RPBE//rev-vdW-DF2 predicts that the reaction cyclo[C(CH3)CH2CH2CHCH]* → MeCpH* + H* on Rh(111) (MeCpH: 1-methylcyclopentadiene) (remark: not checked against measurements) has a ΔE of reaction with adsorbates at infinite separation of -0.30 eV.
optB88-vdW//rev-vdW-DF2 gives CH3CH(CH3)NCCHN* → CH3C(CH3)NCCHN* + H* on Al/Co-terminated CoAl(110) (remark: not checked against measurements) a ΔE of reaction with adsorbates at infinite separation of -0.48 eV.
RPBE//rev-vdW-DF2 gives Mo(NH)Cl4* + H* → Mo(NH)Cl3* + HCl* on the Mo/N-terminated β-Mo2N(001) surface (remark: this method puts whole depositions too far uphill; the program warned about an electronic state) a ΔE of reaction with adsorbates at infinite separation of 1.26 eV.
r2SCAN+rVV10//rev-vdW-DF2 predicts that the surface reaction CH3CHC(O)CHC_ads → CH2CHC(O)CHC_ads + H_ads on single-crystal Ru(0001) (remark: not checked against measurements) has a ΔE of reaction with adsorbates at infinite separation of -0.54 eV.
optB88-vdW//r2SCAN+rVV10 gives the reaction Mo(CO)6 → Mo(CO)5* + CO* at a full inhibitor layer of benzenethiol (bound by PhSH → C6H5* + S* + ½ H2; 2.0 per nm²), less one molecule per cell, on pristine W(110) (lateral cell area: 1.48 nm²) (remark: not checked against measurements; other bonds change too) an E(adsorbed products) − E(separated reactants) of -3.98 eV.
optB88-vdW//rev-vdW-DF2 gives the splitting of the cyclic adsorbate CH(O)CHCHCHCHCH into adsorbed C6H6 and one oxygen adatom on the (321) face of molybdenum (remark: not checked against measurements) a ΔE of reaction with adsorbates at infinite separation of -1.56 eV.
rev-vdW-DF2 predicts that the dissociation of Al(CH3CH(CH2)CH3)Cl2* into AlCl2* and CH3CH(CH2)CH3* on Al-terminated Al3Ti(110) (remark: this method puts whole depositions too far uphill) has a ΔE of reaction with adsorbates at infinite separation of 0.36 eV.
r2SCAN+rVV10 predicts that the reaction [C4H9S]* + ZrCl4 → Cl* + [C4H9S]ZrCl3 at a full inhibitor layer of butanethiol (bound by BuSH → C4H9S* + ½ H2; 5.6 per nm²) on bare TiN(100) (1.78 nm² cell) (remark: not checked against measurements; other bonds change too; the reference layer relaxed to a lower form) has an overall reaction energy, separated reactants to separated products of 1.80 eV.
r2SCAN+rVV10 predicts that the reaction Si2H5* → SiH2* + SiH3* (decomposition of an adsorbed fragment; the group's SiH3 moves to a surface Si atom that is three or more bonds from its site, and its Si atom bonds to a surface Si atom that is bonded to its site) at neighbouring atoms of two dimers in one row (Si-Si2H5 and Si-H) on otherwise adsorbate-free Si(001)-(2×1) (2.36 nm² slab cell) (remark: not checked against measurements; a bare dimer is flat rather than buckled in some state) has an energy of the products relative to the reactants of -0.83 eV.
optB88-vdW//r2SCAN+rVV10 predicts that the reaction Hf(NMe2)4 → C8H23HfN4* + H* (by C-H scission; Hf(NMe2)4 = tetrakis(dimethylamido)hafnium) at a full inhibitor layer of HCOOH (bound by HCOOH → CHO2* + ½ H2; 6.7 per nm²), less one molecule per cell, on pristine Cu(111) (lateral cell area: 1.48 nm²) (remark: not checked against measurements; the inhibitors move aside, over an unknown barrier) has an E(adsorbed products) − E(separated reactants) of -1.94 eV.
RPBE//rev-vdW-DF2 gives cyclo[C(CHCH2)CHCHCHCH]_ad + O_ad → cyclo[C(CHCH)CHCHCHCH]_ad + OH_ad on the (211) surface of Ir (remark: not checked against measurements) a ΔE of reaction with adsorbates at infinite separation of 0.58 eV.
rev-vdW-DF2 gives SiF2* → SiF* + F* on Co/Si-terminated CoSi(100) (remark: not checked against measurements) a ΔE of reaction with adsorbates at infinite separation of 0.56 eV.
rev-vdW-DF2 gives SiClF* decomposition to SiCl* + F* on the Si termination of C49-TiSi2(021) in the a < c < b cell setting (remark: not checked against measurements) a ΔE of reaction with adsorbates at infinite separation of -0.19 eV.
r2SCAN+rVV10//rev-vdW-DF2 gives Al(N(CH3)2)Br2* → AlBr2* + N(CH3)2* over the Al/Sc-terminated Al3Sc (111) surface (remark: this method puts whole depositions too far uphill) a ΔE of reaction with adsorbates at infinite separation of 0.34 eV.
optB88-vdW//rev-vdW-DF2 predicts that the reaction SiI* + H* → HI* + Si* on Ru/Si-terminated CsCl-type RuSi(110) (remark: not checked against measurements) has a ΔE of reaction with adsorbates at infinite separation of 1.19 eV.
RPBE//rev-vdW-DF2 gives the reaction SiBrCl* → SiBr* + Cl* on Si-terminated HfSi(210) (axes b < c < a) (remark: not checked against measurements) a ΔE of reaction with adsorbates at infinite separation of -0.41 eV.
r2SCAN+rVV10//rev-vdW-DF2 gives the elementary step CCN* → CN* + C* on RuAl(100) with Al termination (remark: not checked against measurements) a ΔE of reaction with adsorbates at infinite separation of 1.02 eV.
r2SCAN+rVV10 gives the reaction O-H* + Hf(MeCp)2Me2 → O-Hf(MeCp)Me2* + MeCpH (Hf(MeCp)2Me2 = dimethylbis(methylcyclopentadienyl)hafnium) at a full inhibitor layer of butanethiol (bound by BuSH + OH* → C4H9S* + H2O; 3.3 per nm²) on a-HfO2 slab with 6.7 surface OH per nm² (lateral cell area: 1.19 nm²) (remark: not checked against measurements; a surface atom is drawn up, over an unknown barrier; one patch of a glass that a learned potential made; the separated products may be too high) an overall reaction energy, separated reactants to separated products of 1.23 eV.
RPBE//rev-vdW-DF2 predicts that the reaction cyclo[C(CH2CH3)(SiH2)CHCHCHCH]* → (EtCp)* + SiH2* on Si-terminated IrSi(011) (axes b < a < c) (remark: not checked against measurements) has a ΔE of reaction with adsorbates at infinite separation of -0.11 eV.
RPBE//r2SCAN+rVV10 gives the etch step (*N)3SiF + HF(g) + H2O(g) → (*N)2SiF2 + *NH + H2O(g) (HF breaking the Si-N back bond, with H2O as the proton's relay) on a-Si3N4 surface at coverages of 4.3 nm⁻² for NH2 and 4.3 nm⁻² for NH (cleavage of the 1.74 Å bond of the Si initially coordinated by F at 1.61 Å and N at 1.74, 1.74 and 1.75 Å, cell area 1.16 nm²) (remark: not checked against measurements; its edge-sharing tetrahedra may be unusually reactive; one patch of a glass that a learned potential made; one site of one small amorphous model; the surface is metastable, as it has a lower form) an overall reaction energy (isolated reactants to isolated products) of -0.60 eV, a ΔE (separated reactants → adsorbed products) of -0.87 eV and a desorption energy E_des of the volatile product of 0.27 eV.
rev-vdW-DF2 on r2SCAN+rVV10 geometries predicts that the reaction Si-O + H2O → Si-OH + H-O of one molecule with one Si-O bond in FSG (SiOF) with 7 at.% F (modeled as Si36F8O68) (one representative site, d(Si–O) = 1.62 Å, ∠Si–O–Si = 150°, attacked Si bound to 4 O, leaving O to 2 Si) (remark: the same calculation in r2SCAN+rVV10 missed its lab check on reaction energies; the glass is a bond-switching model) has a product-state energy with the free molecule plus empty glass as the zero of energy (negative = more stable) of 0.31 eV.
PBE0-D3(BJ) on r2SCAN+rVV10 geometries predicts that the reaction Si-Si + HF → Si-F + H-Si of one molecule with one Si-Si bond in amorphous SiOₓ with x = 1.75 (modelled as Si40O70) (at one 2.32 Å bond picked as typical, with the attacked Si bonded to 3 O and 1 Si, and the leaving Si to 3 O and 1 Si at angles of 104°, 114° and 115° to the bond) (remark: the same calculation in r2SCAN+rVV10 missed its lab check on reaction energies; the glass is a bond-switching model) has a product-state energy with the free molecule plus empty glass as the zero of energy (negative = more stable) of -0.68 eV.
HSE06-D3(BJ)//r2SCAN+rVV10 predicts that the reaction H* + H* → H2(g) (recombinative desorption) at neighbouring atoms of two dimers in one row (Si-H and Si-H) on otherwise bare Si0.25Ge0.75(001)-2×1 (2.51 nm² slab cell) (remark: not checked against measurements; one random arrangement of the alloy) has a reaction energy to the separated products of 1.72 eV, a ΔE_rxn (adsorbed products, before desorption) of 1.63 eV and an energy of desorption of the gaseous product of 0.09 eV.
rev-vdW-DF2//r2SCAN+rVV10 predicts that the reaction [C2H3O2]* + Hf(NMe2)4 → NMe2* + [C2H3O2]Hf(NMe2)3 (Hf(NMe2)4 = tetrakis(dimethylamido)hafnium) at a full inhibitor layer of acetic acid (bound by AcOH + OH* → C2H3O2* + H2O; 0.7 per nm²) on methylated amorphous SiO2 with 2.8 Si-CH3/nm² and 1.4 OH/nm² (model of SiOCH) (lateral cell area: 1.45 nm²) (remark: not checked against measurements; one patch of a glass that a learned potential made; the slab may have a lower form) has an overall reaction energy, separated reactants to separated products of -0.80 eV.
r2SCAN+rVV10//rev-vdW-DF2 predicts that H atom transfer from adsorbed SiHBr2 to the Si-terminated TaSi2(10-12) surface, leaving SiBr2* (remark: not checked against measurements) has a ΔE of reaction with adsorbates at infinite separation of -0.10 eV.
rev-vdW-DF2 gives the formation of iPr-amd* and SiCl3* from SiCl3N(C(CH3)(NCH(CH3)2))(CH(CH3)2)* on the NiSi2(111) surface terminated by Si atoms (iPr-amd: N,N'-diisopropylacetamidinate) (remark: not checked against measurements; a lower, chelated state may have been missed) a ΔE of reaction with adsorbates at infinite separation of -1.31 eV.
r2SCAN+rVV10 predicts that the etch step (*NH)2(*O)Si(OH) + HF(g) → (*NH)2SiF(OH) + *OH (HF breaking the Si-O back bond, with a neighbouring group of the surface as the proton's relay) on non-crystalline Si2N2O with functional groups at areal densities of 1.7 nm⁻² (NH2), 3.4 nm⁻² (OH) and 3.4 nm⁻² (NH) (reacting Si: initial d(Si-O) = 1.62, 1.66 Å, d(Si-N) = 1.70, 1.73 Å, 1.66 Å bond broken, 1.18 nm² supercell) (remark: not checked against measurements; its edge-sharing tetrahedra may be unusually reactive; one patch of a glass that a learned potential made; one site of one small amorphous model; the surface is metastable, as it has a lower form) has a product energy relative to the separated reactants of -0.56 eV.
rev-vdW-DF2 on r2SCAN+rVV10 geometries gives the reaction In-O + H2O → In-OH + H-O of one molecule with one In-O bond in In2O3 (amorphous) (at one representative 2.19 Å In–O bond, attacked In coordinated by 6 O, leaving O by 4 In at 98°, 106° and 108° to that bond) (remark: the same calculation in r2SCAN+rVV10 missed its lab check on reaction energies; a learned potential made the glass; other bonds change too; the search is unsure in glasses with a metal; the molecule falls apart with no barrier; the attacked bond doesn't fully break; counted from a lower form of the glass) a product-state energy with the free molecule plus empty glass as the zero of energy (negative = more stable) of 1.29 eV.
optB88-vdW//rev-vdW-DF2 predicts that the surface reaction CH3N(CH)CHCN(CH3)CH3_ads → CH3N(CH)CHCN(CH2)CH3_ads + H_ads on single-crystal Co(0001) (remark: not checked against measurements) has a ΔE of reaction with adsorbates at infinite separation of 0.03 eV.
RPBE//r2SCAN+rVV10 predicts that the reaction Cl* + H* → HCl(g) (recombinative desorption) at neighbouring atoms of two dimers in one row (Ge-Cl and Ge-H) on otherwise H-terminated Ge(001)-(2×1) with one Sb atom as the dimer partner of the first atom (H-free Sb, 2.56 nm² cell) (remark: not checked against measurements) has a reaction energy to the separated products of 1.60 eV.
r2SCAN+rVV10//rev-vdW-DF2 predicts that the reaction of adsorbed Al(CH3)3Cl with adsorbed Ti(CH3)Cl2 to give adsorbed Ti(CH3)2Cl2 and adsorbed Al(CH3)2Cl on Al-terminated γ-TiAl(110) (remark: this method puts whole depositions too far uphill; the energy of spin polarization is rev-vdW-DF2's; the slab's lower magnetic state isn't used) has a ΔE of reaction with adsorbates at infinite separation of -1.04 eV.
rev-vdW-DF2//r2SCAN+rVV10 predicts that the reaction Cl* + H* → HCl(g) (recombinative desorption) at the two atoms of one dimer (Si-Cl and Si-H) on otherwise H-terminated Si0.5Ge0.5(001)-(2×1), coherently strained to Si (−2.0% strain) (2.36 nm² slab cell) (remark: not checked against measurements; one random arrangement of the alloy) has a reaction energy to the separated products of 2.71 eV, a ΔE_rxn (adsorbed products, before desorption) of 2.48 eV and an energy of desorption of the gaseous product of 0.23 eV.